Within GGA-PBEsol, the (001) surface of Ag (Fm-3m) (6.2 Å film) is found to have a mean nearest-neighbor separation of 2.842 Å, a height difference between the highest and lowest nuclei in the film of 3.983 Å and a shortest interatomic distance of 2.842 Å.
ZrPI (P3m1, trigonal) was studied in PET-OMat-S+D3(BJ) (machine-learned potential), where its V/N equals 26.7 Å³/atom.
Cl at the O position in layered lithium cobalt oxide (R-3m, rhombohedral) (on 1 of 14 sublattice sites) was studied in GGA-PBE, where its total magnetic moment per cell equals 1 μ_B and its maximum local spin moment equals 0.276 μ_B.
the Na3As-type sodium antimonide(0001) surface (14.2 Å thick film) was studied in revTPSS (remark: doubtful: it includes the strain energy of another functional's geometry), where its surface energy equals 0.27 J/m^2.